Calculated properties

formula & method & remark & 0 K bond dissociation energy [eV] \\
\hline
the gas-phase dissociation Ir(NMe2) → Ir + NMe2 & CCSD(T)//ωB97X-D3(BJ) & not checked against measurements & 2.89 \\
gas-phase dissociation Mg(NH2)(NEtMe) → Mg(NH2) + NEtMe & B2GP-PLYP-D3(BJ)//ωB97X-D3(BJ) & not checked against measurements & 2.95 \\
Cl atom loss from gaseous ZrCl3 to form ZrCl2 & PBE0-D3(BJ)//ωB97X-D3(BJ) & not checked against measurements & 5.21 \\
the gas-phase dissociation NHF → NF + H & ωB97M-V//ωB97X-D3(BJ) & not checked against measurements & 3.18 \\
the gas-phase dissociation LaBr2(NH2) → LaBr2 + NH2 & B2GP-PLYP-D3(BJ)//ωB97X-D3(BJ) & not checked against measurements & 4.12 \\
O atom loss from gaseous BOF to form BF & r2SCAN-D4//ωB97X-D3(BJ) & not checked against measurements & 7.61 \\
loss of NH3 from TiCl2(NH3) to give TiCl2 in the gas phase & PBE0-D3(BJ)//ωB97X-D3(BJ) & not checked against measurements & 1.29 \\
I atom loss from gaseous RuI(CO) to form Ru(CO) & ωB97M-V//ωB97X-D3(BJ) & not checked against measurements; includes a large, rough spin-orbit shift; a ground state's spin is unsure & 2.38 \\
H atom loss from gaseous GeH2(OH) to form GeH(OH) & ωB97M-V//ωB97X-D3(BJ) & not checked against measurements & 1.73 \\
gas-phase dissociation Ti(MeCp)I3 → TiI3 + MeCp & B2GP-PLYP-D3(BJ)//ωB97X-D3(BJ) & not checked against measurements; the double hybrid and the other functionals disagree & 3.96 \\
gas-phase dissociation AlH(NHMe) → Al(NHMe) + H & CCSD(T)//ωB97X-D3(BJ) & not checked against measurements & 1.77 \\
Cl atom loss from gaseous TaHCl to form TaH & CCSD(T)//ωB97X-D3(BJ) & not checked against measurements; includes a large, rough spin-orbit shift; a ground state's spin is unsure & 4.72 \\